## Lu2PBi (space group R-3m, rhombohedral)
PBEsol+D3(BJ) results
N(E) within ~0.2 eV of E_F: 0.328 states/eV per atom
average v_F: 5.571 10⁵ m/s

## ordered Zr0.5Ti0.5Si (space group Pmn2_1, orthorhombic), -2.4% equibiaxial strain in (001), other strain components zero
PBE results
N(E) within ~0.2 eV of E_F: 0.301 states/eV per atom
energy relative to the unstrained structure: 22.34 meV/atom
half-trace of the in-plane stress tensor (compression negative): -9.422 GPa

## HfWO4 (space group Cmmm, orthorhombic), same cell size and shape as HfVO4
PBEsol results
N(E) within ~0.2 eV of E_F: 0.681 states/eV per atom

## A15 Cr3Si, sheared by +4.5% between the [110] and [001] axes
PBE results
N(E) within ~0.2 eV of E_F: 0.688 states/eV per atom

## MoReSe4 (space group P-6m2, hexagonal)
rSCAN results
N(E) within ~0.2 eV of E_F: 0.370 states/eV per atom
DOS spin polarization near E_F: 80.68 %
max. atomic spin moment m_s: 0.906 μ_B

## W6NiZn (space group Pm-3)
PBEsol results
N(E) within ~0.2 eV of E_F: 0.740 states/eV per atom

## WC-type TaC (space group P-6m2)
r2SCAN results
N(E) within ~0.2 eV of E_F: 0.788 states/eV per atom
average v_F: 3.827 10⁵ m/s

## TiNbSi4 (space group Amm2, orthorhombic)
TPSS results
N(E) within ~0.2 eV of E_F: 0.431 states/eV per atom

## CuPdNiGa (space group F-43m)
LDA results
N(E) within ~0.2 eV of E_F: 0.544 states/eV per atom
average v_F: 5.537 10⁵ m/s

## WMo (space group Cmmm), -3% biaxial strain in the (001) plane
PBE results
N(E) within ~0.2 eV of E_F: 0.545 states/eV per atom
average v_F: 7.820 10⁵ m/s
energy relative to the unstrained structure: 47.91 meV/atom
half-trace of the in-plane stress tensor (compression negative): -17.34 GPa

## MoVC (space group P3m1), on the lattice of TaVC
PBE results
N(E) within ~0.2 eV of E_F: 0.548 states/eV per atom
average v_F: 4.132 10⁵ m/s
free-carrier plasma energy averaged over all directions: 4.702 eV
ħω_p,ab: 4.508 eV
ħω_p,c: 5.069 eV
ρ_0λ averaged over transport directions: 10.21 10⁻¹⁶ Ω m²

## Ni2GeSi (space group Pmn21)
PBE results
N(E) within ~0.2 eV of E_F: 0.309 states/eV per atom

## CoNbO4 (space group Cmmm, orthorhombic), 15 GPa
WC results
N(E) within ~0.2 eV of E_F: 0.344 states/eV per atom

## Ta2VRu3Si3 (space group Amm2)
optB88-vdW results
N(E) within ~0.2 eV of E_F: 0.758 states/eV per atom
DOS spin polarization near E_F: 2.27 %
max. atomic spin moment m_s: 0.332 μ_B

## ReSnS2Se2 (space group P3m1, trigonal)
r2SCAN+rVV10 results
N(E) within ~0.2 eV of E_F: 0.425 states/eV per atom

## rock salt ScSb
LDA+SOC results
N(E) within ~0.2 eV of E_F: 0.192 states/eV per atom
average v_F: 6.407 10⁵ m/s

## VZrC2 (space group R-3m, rhombohedral)
PBEsol results
N(E) within ~0.2 eV of E_F: 0.454 states/eV per atom
average v_F: 3.952 10⁵ m/s

## Nb2CuAl (space group Pmmm, orthorhombic)
r2SCAN results
N(E) within ~0.2 eV of E_F: 0.561 states/eV per atom
average v_F: 4.243 10⁵ m/s

## HfNbSe2Te2, ultrathin sheet
PBE results
N(E) within ~0.2 eV of E_F: 0.537 states/eV per atom

## Nb3Ir (space group Pm-3n)
r2SCAN results
N(E) within ~0.2 eV of E_F: 0.605 states/eV per atom

## LiAlPtSn (space group F-43m, cubic)
PBEsol results
N(E) within ~0.2 eV of E_F: 0.243 states/eV per atom
average v_F: 6.905 10⁵ m/s
VRH shear modulus G: 21.91 GPa
Young's modulus (Voigt–Reuss–Hill average): 61.61 GPa
C11: 124.8 GPa
C12: 101.4 GPa

## TiReS4 (space group P-6m2, hexagonal), 4 GPa
revPBE results
N(E) within ~0.2 eV of E_F: 0.745 states/eV per atom

## tetragonal Bi2Pd
optB88-vdW results
N(E) within ~0.2 eV of E_F: 0.421 states/eV per atom
average v_F: 8.425 10⁵ m/s

## Ba2ZrNbO6 (space group P4/mmm, tetragonal), same cell size and shape as Sr2ZrNbO6
PBEsol results
N(E) within ~0.2 eV of E_F: 0.227 states/eV per atom

## TaNi3Cu3Ga (space group Pmmm), at 12 GPa
revTPSS results
N(E) within ~0.2 eV of E_F: 0.894 states/eV per atom

## Lu3InN (space group Pm-3m), on the lattice of Pr3InN
TPSS results
N(E) within ~0.2 eV of E_F: 0.436 states/eV per atom

## TaMoSe2Te2 (space group P-6m2)
LDA results
N(E) within ~0.2 eV of E_F: 0.841 states/eV per atom

## Nb4CN3 (space group Pm-3m)
r2SCAN results
N(E) within ~0.2 eV of E_F: 0.456 states/eV per atom
VRH shear modulus G: 160.4 GPa
Young's modulus (Voigt–Reuss–Hill average): 412.9 GPa
C11: 656.1 GPa
C12: 155.7 GPa
C44: 118.3 GPa

## Ti2CSi (space group R-3m, rhombohedral), under biaxial strain of -0.8% in the (0001) plane
PBE results
N(E) within ~0.2 eV of E_F: 0.460 states/eV per atom
average v_F: 4.075 10⁵ m/s

## NbCrGe (space group P-62m, hexagonal), +1.5% axial strain in the [0001] direction
PBE results
N(E) within ~0.2 eV of E_F: 0.586 states/eV per atom

## NiPt (space group I41/amd), on the lattice of NiCu
PBE results
remark: doubtful
N(E) within ~0.2 eV of E_F: 1.516 states/eV per atom

## TaAl (space group Cmmm, orthorhombic)
MS2 results
N(E) within ~0.2 eV of E_F: 0.363 states/eV per atom
average v_F: 5.736 10⁵ m/s